First-principles data

With HSE06 ΔSCF on r2SCAN geometries, we obtain for a Zn atom (with a share of the trapped electrons; neighbours O at 1.96, 2.09 and 2.34 Å; nearest metal Zn at 2.49 Å; 2.47 Å from the defect) at interstitial H (charge -1; as a hydroxyl; nearest metals Ga at 2.4 Å, Zn at 2.5 Å, Zn at 2.5 Å, Zn at 2.9 Å and Ga at 3.1 Å) in underdense amorphous InGaZnO4 of density 5.53 g/cm³ (remark: not checked against measurements; a learned potential made the glass; it may ionize in a larger cell; metals trap two of the electrons, and in HSE06 such forms are almost never as stable as charge +1; includes a lasting rearrangement of the glass; without the cell's charged background, about 0.2 eV higher per unit of positive charge) a core-level Zn 2p binding-energy shift (relative to its element's mean in the defect-free film) of -0.30 eV.